DFT results

At the r2SCAN meta-GGA level, Sr2NiO3 (Immm) shows a net moment of 0.00 μB per atom.
According to HSE06 hybrid DFT, beta-Cu2HgI4 (ε_[001] = -3%, uniaxial) has a lattice constant a of 6.240 Å, a lattice constant c of 12.24 Å, a density of 5.822 g/cm³, a mean distance to the nearest neighbour of 2.671 Å, a shortest distance from I to its first shell of neighbours of 2.645 Å and a longest distance from I to its first shell of neighbours of 2.826 Å. In experiments on unstrained Cu2HgI4 (tetragonal (red), I-42m), the density is 6.116 g/cm³. In experiments on unstrained Cu2HgI4 (β (low-temperature, tetragonal), I-42m), a = 6.09 Å (X-ray diffraction).